Simulation summary

With r2SCAN+rVV10, we obtain for the IrF3(0001)/rhombohedral Al2O3(0001) interface a work of separation of 3.10 J/m², a minimum atom–atom distance between film and substrate of 1.83 Å and an interface dipole (ID) of 1.12 eV. With r2SCAN with hybrid band edges, we obtain for an amorphous Si0.6Sr0.4O0.97N0.42 gate dielectric on GaN (remark: a learned potential made the glass; this method failed a lab check: barrier for electrons) a conduction band discontinuity ΔEc (positive if higher in Si0.6Sr0.4O0.97N0.42) of 2.31 eV. Calculations on RuAl(110) on MoC(10−10) (tungsten carbide structure) with r2SCAN+rVV10 yield a work of separation of 4.84 J/m², an effective work of adhesion min(W_sep, 2γ_metal) of 4.84 J/m², an equilibrium wetting angle θeq of 37.8 degrees and an interface distance d_int of 1.69 Å. Calculations on a Cr(110) coating on ZrO2(101) (tetragonal zirconia type) with r2SCAN+rVV10 (remark: this method failed a lab check: a work of adhesion's change between two substrates) yield an equilibrium wetting angle θeq of 108 degrees. With r2SCAN, we obtain for Rh2Ge on Ge(001) an interface energy per unit area of 0.471 J/m². With r2SCAN+rVV10, we obtain for the NiSi2(111)/MoSe2(0001) interface (remark: this method failed a lab check: work of separation) a work of separation of 0.392 J/m². Calculations on a TlI(001)/SrTiO3(110) stack with r2SCAN+rVV10 with HSE06 band edges yield a valence band discontinuity ΔEv (positive if higher in TlI) of 1.35 eV and a conduction band discontinuity ΔEc (positive if higher in TlI) of 0.260 eV. With r2SCAN+rVV10 with HSE06 band edges, we obtain for a CuAu3(100)/AgLaOS(102) stack (remark: this method failed a lab check: a barrier's change between two metals on one substrate) an electron injection barrier of 1.25 eV and a hole injection barrier of 1.15 eV. Calculations on 1L-GeH/1L-PtSe2 with HSE06 with r2SCAN's spin-orbit shift yield a calculated band gap Eg of PtSe2 of 1.74 eV and a calculated band gap Eg of GeH of 1.95 eV. With r2SCAN+rVV10, we obtain for the Au(111)/Bi2Ti4O11(201) interface (remark: this method failed a lab check: work of separation) a work of separation of 0.628 J/m². Calculations on a KErS2(10-14)/Ga2AsP(100) [zincblende (110)] stack with r2SCAN+rVV10 with HSE06 band edges (remark: 4f levels left out) yield a valence band discontinuity ΔEv (positive if higher in KErS2) of -1.19 eV and a conduction band discontinuity ΔEc (positive if higher in KErS2) of 0.250 eV. With r2SCAN+rVV10 with HSE06 band edges, we obtain for F-43m InP(100) on F-43m GaAs(100), fit 2 a valence band discontinuity ΔEv (positive if higher in InP) of -0.443 eV and a conduction band discontinuity ΔEc (positive if higher in InP) of -0.367 eV. Experiment gives the interface of InP with GaAs a conduction band offset of 0.43 eV (in size).